Computed values

At the r2SCAN level, rhombohedral AlCu₂IrSc₄ [No. 166] shows a mean atomic volume of 17.5 A^3/atom.